Computed values

With transition-state theory on optB88-vdW//r2SCAN+rVV10, we obtain for the reaction [C6H5N]H* + Ru(EtCp)2 → [C6H5N]Ru(EtCp)* + EtCpH (Ru(EtCp)2 = bis(ethylcyclopentadienyl)ruthenium) at a full inhibitor layer of aniline (bound by aniline + OH* → C6H6N* + H2O; 4.5 per nm²), less one molecule per cell, on amorphous Al2O3 with 7.2×10¹⁴ OH/cm² (10 Pa gas pressure, 1.11 nm² cell) (remark: not checked against measurements; a higher saddle may lie on the way; one patch of a glass that a learned potential made; the slab has a lower form; with estimated vibrations) a log10 of the back-reaction rate constant in s⁻¹ at 250 °C of 3.7 and a lg of the reactive collision probability at the surface at 250 °C of -34.0. With harmonic transition-state theory on optB88-vdW//rev-vdW-DF2, we obtain for the reaction SiCl2* → SiCl* + Cl* on Si-terminated Mo3Si(110) (remark: the same calculation in rev-vdW-DF2 missed its lab check on barriers) a log10 kf(200 °C) in s⁻¹ of 8.1, a log10 kf(300 °C) in s⁻¹ of 8.9, a log10 kf(400 °C) in s⁻¹ of 9.5, a log10(k_rev/s⁻¹) at 300 °C, per site at unit coverages of 9.0 and a log10 γ at 300 °C, γ = reaction probability per gas-surface collision of 0.0. Calculations on Hf(NEt2)4 adsorbed on hydroxylated anatase TiO2(001), with 4.7 terminal OH per nm² (coverage 0.39 per nm², reacted: HfC16H41N4 (with H from the surface, unbound)) with r2SCAN+rVV10 (remark: not checked against measurements; the real surface's reconstruction is left out; other products may be lower) yield an energy change on reactive adsorption of the gas-phase molecule (negative if exothermic) of -2.16 eV. Calculations on H2* → 2 H* on O-precovered Mo(110) (10.7 O/nm²) (1.12 nm² of surface per periodic cell) with harmonic transition-state theory on optB88-vdW//rev-vdW-DF2 (remark: the same calculation in rev-vdW-DF2 missed its lab check on clean surfaces' barriers; the layer rearranges into a lower form than its reference; the layer has a lower arrangement that the search missed) yield a log10(k_rev/s⁻¹) at 300 °C, per site at unit coverages of 6.1. With LDA, we obtain for Ruddlesden-Popper Ca2ZrO4 ((001) film at 0% biaxial strain, space group Pbca, the ideal Ruddlesden-Popper cell's axes a ≤ b, single domain at 0 K and fixed strain) (remark: not checked against measurements) a relative permittivity normal to the film between −1 and +1 MV/cm of 15.0, a field-induced polarization perpendicular to the film at 1 MV/cm of 1.24 μC/cm2 and an out-of-plane energy storage density at 1 MV/cm of 0.62 J/cm³. With GGA-PBEsol, we obtain for rock-salt MgO with 2 Be for Mg in 16 formula units (lowest arrangement found, stress-free, space group Cc, pseudocubic axes a ≤ b ≤ c, single domain at 0 K and fixed strain) (remark: the same calculation in r2SCAN+rVV10 missed its lab check; r2SCAN+rVV10 misses the rise in permittivity seen in real (Be,Mg)O films) a lowest principal static dielectric constant of 9.79, a principal static dielectric constant ε2 (ε1 ≤ ε2 ≤ ε3) of 10.3 and a largest eigenvalue of the static dielectric tensor of 10.5. With r2SCAN+rVV10, we obtain for the reaction O-AlCl2* + OH → O-AlCl(OH)* + Cl (ligand's substitution by a radical; following O-H* + AlCl3 → O-AlCl2* + HCl; the grafted Al is bonded to one O and one OH of the surface) on SiO2(101) (α-cristobalite, 4.9 single silanols/nm²) (calculated in a cell of 1.63 square nanometers) a new Al-O bond length in the product of 1.72 Å. With r2SCAN+rVV10//rev-vdW-DF2, we obtain for the decomposition of adsorbed CH3N to adsorbed CH2N and adsorbed H on the nitrogen-terminated (10-11) face of ε-TaN (remark: not checked against measurements) an energy change of the surface reaction, each species adsorbed on its own of -0.63 eV. Calculations on a Ga atom (bonded to 5 O at 1.88 to 2.05 Å) in amorphous In-Ga-Zn oxide (In:Ga:Zn = 2:2:1) (defect-free, quenched sample 1) with LAK on r2SCAN geometries (remark: such values missed their lab check; a learned potential made the glass; the sign means little, as η is near 1) yield a ⁷¹Ga quadrupolar coupling constant C_Q of -25.3 MHz. With r²SCAN, we obtain for tetragonal (P42/nmc) HfO2 with Ca on 6.25% of the cation sites and compensating vacancies on 3.12% of the O sites (stress-free, one quasi-random Hf30Ca2O62 cell) (remark: not checked against measurements; the tetragonal cell is distorted, and is tetragonal only on average) a short lattice constant of the pseudocubic cell of 5.102 Å, an intermediate-length cell edge in the pseudocubic setting of 5.103 Å and a longest pseudocubic lattice parameter of 5.147 Å. Calculations on Mo-site-doped 2H-MoS2 (P63/mmc) with an atomic ratio Nb/(Mo + Nb) of 2% (3.7×10²⁰ cm⁻³) (non-SOC calculation, bulk layered phase, ordered array of charge-neutral dopants, undoped lattice constants from r2SCAN+rVV10) with TASK on r2SCAN+rVV10 geometries (remark: not checked against measurements) yield a distance of the Fermi level below the top of the valence band when as many holes are added to the undoped host's rigid bands of 0.252 eV and a Fermi-level density of states N(EF) for the same number of holes in rigid host bands of 2.2e+21 per eV per cm³. With harmonic transition-state theory on r2SCAN+rVV10//rev-vdW-DF2, we obtain for the reaction AlCl3* + CoCl2* → AlCl4* + CoCl* on the Al/Co-terminated CoAl(110) surface (remark: the same calculation in rev-vdW-DF2 missed its lab check on barriers; a bond is so stretched that an adsorbate may be little more than its pieces; the energy of spin polarization is rev-vdW-DF2's; the program warned about an electronic state; may be too high, as its change with spin is borrowed; only an estimate, as no saddle converged; the slab's lower magnetic state isn't used) a log10(k_rev/s⁻¹) at 300 °C, per site at unit coverages of -2.8.